Simulation summary

Compound	System	Functional	Remark	Result
Mo(110), with half a layer of O in threefold hollows (2×1)	Cl atom (bonded to Mo, and to 2 Mo of the surface; one of 2 alike) of intact adsorbed MoCl5, coverage 0.89 per nm²	r²SCAN+rVV10	partly dissociated, with a bond stretched by over 18%; at best metastable, as a reacted form is lower	bond length Cl-Mo 2.66 Å; shortest bond length Cl-Mo (to the surface) 2.53 Å; longest bond length Cl-Mo (to the surface) 2.60 Å; height above the adsorbate-free surface's top heavy atom 1.0 Å
Ru(0001) surface with a 1/4 ML p(2×2) oxygen adlayer in hcp hollow sites	Cl atom (bonded to Mo, and to 2 Ru of the surface) of intact adsorbed MoCl5, coverage 0.99 per nm²	r²SCAN+rVV10	at best metastable, as a reacted form is lower	bond length Cl-Mo 2.63 Å; bond length Cl-Ru (to the surface) 2.44 Å; height above the adsorbate-free surface's top heavy atom 0.9 Å
zinc-blende ZnS(110), with one H2S for each top Zn, a third of them split into SH and H	Cl atom (in ClMoO2; bonded to Mo) of the adsorbed product of the step S-H* + MoO2Cl2 → S-MoO2Cl* + HCl, coverage 0.82 per nm²	r²SCAN+rVV10	the surface is metastable, as it has a lower form; the product may have lower forms	bond length Cl-Mo 2.27 Å; height above the adsorbate-free surface's top heavy atom 1.9 Å
OH-terminated amorphous SiO2 (4.1 OH nm⁻²)	Cl atom (bonded to Mo; one of 4 alike) of intact adsorbed MoOCl4, coverage 0.69 per nm²	r²SCAN+rVV10	one small patch, and a learned potential made the glass; the surface is metastable, as it has a lower form	bond length Cl-Mo 2.30 Å; height above the adsorbate-free surface's top heavy atom 1.6 Å
bare Al(111)	Cl atom (in Cl4Mo; bonded to Mo, and to Al of the surface; one of 2 alike) of the adsorbed product of the step MoCl5 → MoCl4* + Cl*, coverage 0.91 per nm²	r²SCAN+rVV10	the product may have lower forms	bond length Cl-Mo 2.46 Å; bond length Cl-Al (to the surface) 2.31 Å; height above the adsorbate-free surface's top heavy atom 2.6 Å
amorphous HfO2 with 6.7 OH per nm²	Cl atom (bonded to Mo; accepting an H bond from O) of intact adsorbed MoO2Cl2, coverage 0.84 per nm²	r²SCAN+rVV10	one small patch, and a learned potential made the glass	bond length Cl-Mo 2.46 Å; hydrogen-bond length from H to its acceptor (accepted from O) 2.15 Å; height above the adsorbate-free surface's top heavy atom 0.5 Å
adsorbate-free Ir (111) facet	Cl atom (in ClMoO2; bonded to Mo) of the adsorbed product of the step MoO2Cl2 → MoO2Cl* + Cl*, coverage 0.98 per nm²	r²SCAN+rVV10	the product may have lower forms	bond length Cl-Mo 2.26 Å; height above the adsorbate-free surface's top heavy atom 3.9 Å
adsorbate-free Co (0001) facet	Cl atom (in Cl2MoO; bonded to Mo, and to Co of the surface) of reacted MoOCl4 (split into Cl2MoO (on Co) and 2 × Cl (on Co)), coverage 1.19 per nm²	r²SCAN+rVV10	other products may be lower	bond length Cl-Mo 2.35 Å; bond length Cl-Co (to the surface) 2.38 Å; height above the adsorbate-free surface's top heavy atom 2.6 Å